Calculations on the (10-10) surface plane of TaSiC2 in P63mc (film 5.5 angstroms in thickness) with PBEsol yield a CBM depth below vacuum of 5.0 eV. With PBE, we obtain for an ultrathin sheet of Sn2GeSe6 in P-31m (1 layer thick) a CBM depth below vacuum of 5.3 eV. With PBEsol, we obtain for the (110) surface plane of zinc-blende InN (film 8.8 angstroms in thickness) a CBM depth below vacuum of 4.8 eV. Experiment gives InN (P63mc) an electron affinity of 5.8 eV (approximate value). With HSE06@PBE, we obtain for a (110) thin film of PbSe (approx. thickness 9 Å, Sn instead of the outermost Pb) a CBM depth below vacuum of 3.8 eV. Calculations on the (010) surface of Sc3InAlN5 in Imm2 (9.0 Å film) with vdW-DF yield a CBM depth below vacuum of 2.9 eV. With PBE, we obtain for the (10-10) surface of ScAlN2 in R-3m (5.3 Å film) a CBM depth below vacuum of 3.8 eV. With PBE, we obtain for the (11-20) surface plane of In3Ga2AsSb4 in R3m (film 6.8 angstroms in thickness) a CBM depth below vacuum of 4.4 eV. With LDA, we obtain for an ultrathin sheet of SnO2 in P63mc (1 layer thick) a CBM depth below vacuum of 5.9 eV. Measurements on SnO2 (P42/mnm) find an electron affinity of 4.45 eV. Calculations on an ultrathin sheet of Ga2TeSe in R3m (1 layer thick) with PBE0@PBE (remark: doubtful) yield a CBM depth below vacuum of 3.2 eV. Calculations on the (11-20) surface plane of Al4AsSb3 in R3m (film 8.5 angstroms in thickness) with PBEsol yield a CBM depth below vacuum of 4.3 eV. Calculations on the (010) surface of SnS in Pnma (4.0 Å film) with LDA yield a CBM depth below vacuum of 4.2 eV. Experimentally, SnS (Pnma) has an electron affinity of 3.65 eV (single crystal, 300 K, XPS and IPES). Calculations on the (010) surface plane of SnSiO4 in Cmmm (film 9.7 angstroms in thickness) with PBEsol yield a CBM depth below vacuum of 5.7 eV. With PBE+D3(BJ), we obtain for an ultrathin sheet of CdI2 in R-3m (2-layer stack) a CBM depth below vacuum of 3.9 eV. Calculations on an ultrathin sheet of Bi2Te3 in R-3m (2-layer stack) with LDA yield a CBM depth below vacuum of 4.8 eV. Measurements on Bi2Te3 (R-3m) find an electron affinity of 5.2 eV. Calculations on the (100) surface plane of tetragonal ZrOS (film 10.7 angstroms in thickness) with revPBE yield a CBM depth below vacuum of 4.1 eV. Calculations on an ultrathin sheet of BiSbS3 in Cm (1 layer thick) with LDA (remark: doubtful) yield a CBM depth below vacuum of 5.1 eV.